Calculated properties

According to RPBE//rev-vdW-DF2, the decomposition of surface-bound N<sub>2</sub>O to surface-bound N<sub>2</sub> and oxygen adatom on Ir(111) (remark: the reactant is unbound in this method, so this means little) has a reaction barrier measured from the adsorbed reactant of 0.04 eV.

According to r²SCAN+rVV10, a surface O atom (bonded to H and Hf, and to Hf of the adsorbate; 0.1 Å above the adsorbate-free surface's top heavy atom) beside the adsorbed product of the step O-HfBr3* + H2O → O-HfBr2(OH)* + HBr (earlier: HfBr4 binds at O-H and loses Br as HBr) on hydroxylated monoclinic HfO<sub>2</sub>(-111) surface (2.3 terminal OH/nm², 2.3 bridging OH/nm²) (at a coverage of 0.76/nm²) (remark: the product may have lower forms) has a bonded O–H distance of 0.97 Å, a bonded O–Hf distance of 2.25 Å and a r(O_surf–Hf_ads) of 2.11 Å.